Calculated properties

Within r2SCAN, TaFeAl (Imma) is found to have a bulk elastic modulus of 181 GPa.
Within r2SCAN, Ti3Ta2Re4Pd (P4/mmm) is found to have a bulk elastic modulus of 244 GPa.
Ba2PdAu2 (Cmcm) was studied in r2SCAN, where its bulk elastic modulus equals 43 GPa.
Within r2SCAN+rVV10, SrPbW2O8 (I-4) is found to have a bulk elastic modulus of 79 GPa.
Within r2SCAN, Ti3Cu2O (P4132) is found to have a bulk elastic modulus of 164 GPa.
Within r2SCAN, NiPtSn2 (P-3m1) is found to have a bulk elastic modulus of 134 GPa.
Within r2SCAN, Ti6MnCu4Cd2 (I4/mmm) is found to have a bulk elastic modulus of 130 GPa.
Within r2SCAN, Mg3Pt7Au4 (Cmmm) is found to have a bulk elastic modulus of 177 GPa.
Within r2SCAN+rVV10, Rb2Ge2SiO7 (Cc) is found to have a bulk elastic modulus of 55 GPa.
Within r2SCAN, TiSn4O6 (P-421c) is found to have a bulk elastic modulus of 33 GPa.
Within r2SCAN, W4Si8N16F (P63/mmc) is found to have a bulk elastic modulus of 171 GPa.
Within r2SCAN+rVV10, La2YMgO5Cl (Pcca) is found to have a bulk elastic modulus of 98 GPa.
HoWO4Br (P-1) was studied in r2SCAN, where its bulk elastic modulus equals 58 GPa.
NiCuAu6In (P1) was studied in r2SCAN, where its bulk elastic modulus equals 148 GPa.
Within r2SCAN+rVV10, La3AsTe3 (I4132) is found to have a bulk elastic modulus of 39 GPa.
BaPbAl4O2(BO3)4 (P-1) was studied in r2SCAN, where its bulk elastic modulus equals 52 GPa.
Within r2SCAN, In2(CN2)3 (P321) is found to have a bulk elastic modulus of 70 GPa.
Within r2SCAN, NaCeGe2N4 (I-4) is found to have a bulk elastic modulus of 125 GPa.
CsTb3Ni8As8 (P4/mmm) was studied in r2SCAN, where its bulk elastic modulus equals 78 GPa.
CsSc9Ir8Pt4Al5Te2 (Pmmm) was studied in r2SCAN, where its bulk elastic modulus equals 81 GPa.
Within r2SCAN+U, BaSr2Fe2O6 (I4/mmm) is found to have a bulk elastic modulus of 116 GPa.
V2WMo2O12 (P21/c) was studied in r2SCAN+rVV10, where its bulk elastic modulus equals 21 GPa.
Within r2SCAN, Zr3Ag2Al (P4/mmm) is found to have a bulk elastic modulus of 109 GPa.
InSe3 (P1) was studied in r2SCAN+rVV10, where its bulk elastic modulus equals 20 GPa.